First-principles data

With r²SCAN, we obtain for PtMn$_3$N (P$\bar{4}$m2, no. 115) an a-axis lattice constant of 3.992 Å and a unit-cell parameter c of 3.927 Å. Calculations on In replacing Sn (site 2 of 2) in Sn$_2$Hf$_3$S$_5$Se$_5$ (P3m1, no. 156) (1 of 6 replaced) with r²SCAN+rVV10 yield an a-axis lattice constant of 3.702 Å, a unit-cell parameter c of 30.49 Å, an avg. dopant–NN distance (6 neighbors) of 2.682 Å and a change in average atomic volume of -0.098 %. Calculations on Sb replacing Si in Ti$_2$WC$_2$Si (P6$_3$/mmc, no. 194) (1 of 8 replaced) with r²SCAN yield an a-axis lattice constant of 3.093 Å, a unit-cell parameter c of 17.57 Å, an avg. dopant–NN distance (6 neighbors) of 2.766 Å and a change in average atomic volume of 1.272 %. Calculations on Ir$_9$ZrHf$_2$ (P4/mmm, no. 123) with r²SCAN yield an a-axis lattice constant of 3.947 Å and a unit-cell parameter c of 11.84 Å. With r²SCAN, we obtain for Te replacing W in PbWO$_4$ (P2$_1$3, no. 198) (1 of 4 replaced) an a-axis lattice constant of 7.394 Å, an avg. dopant–NN distance (4 neighbors) of 1.824 Å and a change in average atomic volume of 0.458 %. With r²SCAN, we obtain for Ga$_2$CuPtCa (P4/nmm, no. 129) an a-axis lattice constant of 4.297 Å, a unit-cell parameter c of 9.901 Å, a crystal density of 7.962 g/cm^3, an average nearest-neighbor distance ⟨d$_{NN}$⟩ of 2.618 Å and a closest atom–atom distance of 2.426 Å. Calculations on Fe substituting for Ti (site 2 of 2) in D024 TiPd3 (P63/mmc) (1 in 12) with r²SCAN yield an a-axis lattice constant of 5.508 Å, a unit-cell parameter c of 8.970 Å, an avg. dopant–NN distance (12 neighbors) of 2.763 Å and a change in average atomic volume of -0.183 %. With r²SCAN, we obtain for Bi$_2$MgBa (P4/nmm, no. 129) an a-axis lattice constant of 4.686 Å, a unit-cell parameter c of 12.62 Å, a crystal density of 6.946 g/cm^3, an average nearest-neighbor distance ⟨d$_{NN}$⟩ of 3.228 Å and an average distance d$_{avg}$ from Ba to the 12 nearest atoms of 3.859 Å. Calculations on GeSi$_{15}$ (Pmm2, no. 25) with GGA-PBEsol yield an a-axis lattice constant of 3.856 Å, a lattice constant b of 7.711 Å and a unit-cell parameter c of 10.87 Å. In experiments on NdNaO2 (I41/amd), a = 4.741, c = 10.862 Å (tetragonal α-LiFeO2 structure). With GGA-PBEsol, we obtain for NdNaO$_2$ (I4$_1$/amd, no. 141) an a-axis lattice constant of 4.693 Å, a unit-cell parameter c of 10.68 Å, a crystal density of 5.627 g/cm^3, an average nearest-neighbor distance ⟨d$_{NN}$⟩ of 2.350 Å and a closest atom–atom distance of 2.344 Å. Calculations on CaNbO3 (Pnma) with r²SCAN yield an a-axis lattice constant of 5.652 Å, a lattice constant b of 7.876 Å, a unit-cell parameter c of 5.493 Å, a crystal density of 4.916 g/cm^3, an average nearest-neighbor distance ⟨d$_{NN}$⟩ of 2.098 Å and a closest atom–atom distance of 2.028 Å. Calculations on Ag replacing In in InZnPd$_4$Sc$_2$ (R$\bar{3}$m, no. 166) (1 of 4 replaced) with r²SCAN yield an a-axis lattice constant of 4.535 Å, a unit-cell parameter c of 22.25 Å, an avg. dopant–NN distance (8 neighbors) of 2.838 Å and a change in average atomic volume of -0.594 %. With r²SCAN, we obtain for Ga$_3$Au$_4$MgCa$_2$ (P$\bar{4}$m2, no. 115) an a-axis lattice constant of 4.350 Å and a unit-cell parameter c of 10.94 Å. With r²SCAN, we obtain for Cu$_4$Pd$_2$Ca$_2$P$_5$ (I4/mmm, no. 139) an a-axis lattice constant of 4.043 Å and a unit-cell parameter c of 24.61 Å. With GGA-PBEsol, we obtain for Sb replacing Al in γ′-AlNi$_3$ (Pm$\bar{3}$m, no. 221) (1 of 8 replaced) an a-axis lattice constant of 3.540 Å, an avg. dopant–NN distance (12 neighbors) of 2.551 Å and a change in average atomic volume of 1.773 %. With r²SCAN, we obtain for Zr$_2$PbBaO$_6$ (Cm, no. 8) an a-axis lattice constant of 5.979 Å, a lattice constant b of 5.912 Å and a unit-cell parameter c of 8.366 Å.